Computed values

When ordered In₀.₅Ga₀.₂₅Al₀.₂₅Sb (Cm) is calculated with PBE, the lattice constant a is 15.05 Å, the lattice constant b is 4.540 Å, the lattice constant c is 7.884 Å, the density is 5.089 g/cm³, the mean distance to the nearest neighbour is 2.739 Å and the β of the conventional cell is 99.95 °.

When a neutral C vacancy in 3C-SiC (F-43m) (54-atom cell) is calculated with PBE, the theoretical widest gap near the Fermi level is 1.450 eV and the theoretical gap between filled and empty levels is 0.000 eV. Measurements on undoped SiC (3C, F-43m) find a band gap of 2.36 eV (298 K).

We ran PBE on the (001) rock salt scandium nitride surface (Fm3̄m) (11.2 Å slab) and found that its surface energy is 1.2 J/m2.

When BaSrZrSnO6 (I-4) is calculated with r2SCAN, the energy of mixing from Sr2ZrSnO6 and Ba2ZrSnO6 in the I4/m structure is 10.16 meV/atom.

We ran MACE-MPA-0 (machine-learned potential) on CsAuO (Cmcm) (remark: doubtful: it relaxed to a cell whose proportions differ from the given one's by over 8%) and found that its formation energy is -0.9 eV/atom.

When a two-dimensional structure of Ge₂HSi₂ (outermost H replaced by Br) is calculated with HSE06@PBE, the ionization potential is 5.5 eV.

When a (111)-oriented surface of carbon (C) (Fd3̄m) (H-capped slab of thickness 6.2 Å) is calculated with PBE, the electron affinity is 0.9 eV.

When a (100)-oriented film of F₄GaRb (around 7 Å in thickness, indices relative to the ordered structure's axes) is calculated with LDA (remark: doubtful), the mean distance to the nearest neighbour is 1.946 Å and the height between the outermost atoms is 6.377 Å.

When the (010) TaW surface (Cmmm) (11.6 Å slab) is calculated with RPBE, the theoretical band gap is 0.0 eV.

When a two-dimensional structure of ordered Mo₀.₅W₀.₅S₂ is calculated with HSE06, the electron affinity is 3.9 eV.

When the (110) surface of CaSO4 (F-43m) (9.0 Å film) is calculated with PBE (remark: doubtful: it includes the strain energy of another functional's geometry), the surface energy is 0.4 J/m2.

When indium replacing rhenium (In_Re) in MoReS₂Te₂ (Imm2) (substituted fraction x = 1/4) is calculated with PET-OMat-S (machine-learned potential), the substitution energy is 2.0 eV.

When a (110)-oriented film of ordered K₀.₅Na₀.₅H (≈10-Å-thick layer, film plane {100} in the underlying cubic frame) is calculated with LDA, the ionization potential is 3.9 eV.

When HfNb2MnP2 (Pmn21) is calculated with PBE, the magnetic moment is 0.3 μB/atom.

When the (101) surface of Bi2O2Se (I4/mmm) (11.1 Å film) is calculated with PW91, the electron affinity is 3.0 eV.

When neutral copper on the aluminum site (Cu_Al) in Al₂Cu (P3̄m1) (cell size N_atoms = 27) is calculated with PBEsol, the mean outward shift of the defect site's first shell of neighbours is -0.037 Å and the largest shift of a host atom is 0.049 Å.